{"compound": "Ru₃Co₂Cu intermetallic", "space_group": "Amm2, #38", "method": "HSE06", "calculated E_gap [eV]": 0.0}
{"compound": "InGaB₃Sb₅", "space_group": "Cm, #8", "method": "PBEsol", "formation energy [eV/atom]": 0.3}
{"compound": "Zr₂V₃Mn intermetallic", "space_group": "R3̄m, #166", "method": "HSE06", "density of states N(E) averaged over approximately E_F ± 0.4 eV [states/eV per atom]": 0.794}
{"compound": "K₃F₂Br", "space_group": "Immm, #71", "method": "HSE06", "calculated E_gap [eV]": 5.8}
{"compound": "CsCl-type CoSi", "system": "In at the Co position, 12.5% In", "method": "HSE06", "remark": "doubtful", "total spin moment per cell [μB]": 3.564}
{"compound": "Be₂SnSiP₄", "space_group": "I4̄, #82", "system": "(100)-oriented surface, 13.1 Å film", "method": "r²SCAN", "average distance from each atom to its closest neighbor [Å]": 2.213, "film thickness t from the outermost nuclear positions [Å]": 12.47, "shortest interatomic distance [Å]": 2.099}
{"compound": "Sb₂STe₂", "space_group": "R3̄m, #166", "system": "nanosheet, 1 layer", "method": "HSE06+D3", "average distance from each atom to its closest neighbor [Å]": 2.920, "distance between the outermost atomic planes [Å]": 6.799, "unit-cell parameter a [Å]": 4.122}
{"compound": "FeGa₂Al₆ intermetallic", "space_group": "P6̄2m, #189", "system": "(101̄0)-oriented surface, 18.2 Å film", "method": "MS-B86bl", "remark": "doubtful: it includes the strain energy of another functional's geometry", "γ_surf [J m⁻²]": 0.9}
{"compound": "Al₄PAsSb₂", "space_group": "R3m, #160", "system": "neutral Al-on-Sb antisite defect (site 2 of 2), 32-atom cell, from the pure elements", "method": "SevenNet-0 (machine-learned potential)", "formation energy E_f [eV]": 1.4}
{"compound": "TiAlNb2C4", "space_group": "C2/m", "method": "r²SCAN", "shortest interatomic distance [Å]": 2.170}
{"compound": "SrLuCuSe₃ (strontium lutetium copper selenide)", "space_group": "Cmcm, #63", "system": "Zr at the Lu position, 1 in 6", "method": "HSE06", "calculated largest energy gap near the Fermi level [eV]": 0.796, "calculated E_gap (HOMO-LUMO) [eV]": 0.775, "total spin moment per cell [μB]": 1, "highest spin moment of any atom [μB]": 0.599}
{"compound": "Al3N2As", "space_group": "P63mc", "system": "neutral H interstitial, 48-atom cell", "method": "HSE06", "density of states N(E) averaged over approximately E_F ± 0.4 eV [states/eV per atom]": 0.055}